First-principles data

InLiTe2 (R3m)
functional: mBJ
harmonic mean of the directional hole effective masses: 0.550 m_0

In2N5Sc2Y (Imm2), (001)-plane biaxial strain: -2%
functional: LDA
harmonic mean of the directional hole effective masses: 0.349 m_0
total energy per atom referenced to zero strain: 12.96 meV per atom
mean biaxial stress (tension positive): -8.799 GPa

beta-N4Si3, [11-20]–[1-100] shear strain: +1.5%
functional: GLLB-SC
harmonic mean of the directional hole effective masses: 1.196 m_0

ordered WSe0.5Te1.5 (P-6m2), P3m1 ordered phase, 0% dissimilar pairs
functional: GLLB-SC
harmonic mean of the directional hole effective masses: 0.586 m_0

BiKO6Zr2 (Pmm2), under uniaxial strain of +3.6% in the [010] direction
functional: rev-vdW-DF2
remark: doubtful
harmonic mean of the directional hole effective masses: 1.925 m_0

CdMgO3Zn (P21), (001)-plane biaxial strain: +1.5%
functional: r²SCAN
harmonic mean of the directional hole effective masses: 0.808 m_0
total energy per atom referenced to zero strain: 1.813 meV per atom
mean biaxial stress (tension positive): 1.413 GPa

LaNaO6Zr2 (Amm2)
functional: PBE
harmonic mean of the directional hole effective masses: 1.459 m_0

O2Si (Pna21)
functional: PBEsol
harmonic mean of the directional hole effective masses: 2.801 m_0

Cd7Se2Te5 (R3m)
functional: r²SCAN
harmonic mean of the directional hole effective masses: 0.244 m_0

ordered Ge0.5Si0.5O2 (Pmn21), under biaxial strain of +2.4% in the (001) plane, other dimensions fixed
functional: PBEsol
harmonic mean of the directional hole effective masses: 1.343 m_0
total energy per atom referenced to zero strain: 19.19 meV per atom
mean biaxial stress (tension positive): 14.27 GPa

CdP2 (I4122), +4.5% shear strain between [110] and [001]
functional: WC
harmonic mean of the directional hole effective masses: 0.546 m_0

CdSc2S4 (Ama2)
functional: LDA
harmonic mean of the directional hole effective masses: 0.590 m_0
energy per atom referenced to the I-4 atomic arrangement: -103.5 meV per atom

ordered Sn0.5Ge0.5Se (Pmc21), under uniaxial strain of -2% in the [100] direction
functional: PBE
harmonic mean of the directional hole effective masses: 0.352 m_0

Sc2GeSnO7 (Cm)
functional: PBE
remark: doubtful
harmonic mean of the directional hole effective masses: 2.308 m_0

AlInO3 (R3c), (0001)-plane biaxial strain: +1.5%
functional: PBE
remark: doubtful
harmonic mean of the directional hole effective masses: 3.613 m_0

GeO8TiZr2 (Cm), (010)-plane biaxial strain: -2.4%
functional: r²SCAN
remark: doubtful
harmonic mean of the directional hole effective masses: 3.138 m_0
total energy per atom referenced to zero strain: 17.48 meV per atom

P2Pd (C2/c), (001)-plane biaxial strain: +1.5%
functional: PBEsol
remark: doubtful: the gap is so narrow that the bands may be inverted
harmonic mean of the directional hole effective masses: 0.758 m_0

InSe, sheet
functional: PBEsol+D3(BJ)
harmonic mean of the directional hole effective masses: 6.733 m_0

CuBiS2 (Pnma), +3.6% biaxial strain in the (001) plane
functional: PBE
remark: doubtful: the gap is so narrow that the bands may be inverted
harmonic mean of the directional hole effective masses: 1.856 m_0

B2 ClRb
functional: PBEsol
harmonic mean of the directional hole effective masses: 1.380 m_0

AgTlTeO3 (Iba2), +3.38% shear strain between [100] and [010]
functional: r²SCAN
harmonic mean of the directional hole effective masses: 4.009 m_0

PtRb2S2 (Immm)
functional: PBE
remark: doubtful
harmonic mean of the directional hole effective masses: 1.421 m_0

ordered Sn0.5Si0.5O2 (Pmma), at a pressure of 4.5 GPa
functional: GLLB-SC
remark: doubtful
harmonic mean of the directional hole effective masses: 1.591 m_0

Al2As5Ga4P (Cm)
functional: PW91
harmonic mean of the directional hole effective masses: 0.123 m_0